## Ni2FeMn (#47), -1% biaxial strain in the (100) plane
PBE results
volume per atom: 11.7 Å³ per atom

## InAlSc8N10 (#10), +4.5% biaxial strain in the (001) plane
PBE results
computed smallest direct gap: 0.289 eV

## MnInO3 (#194), -1.6% biaxial strain in the (0001) plane
PET-OMat-S (machine-learned potential) results
remark: not the ground state
volume per atom: 12.0 Å³ per atom

## WZrS2 (#25)
PBE results
ΔE_f: -0.75 eV per atom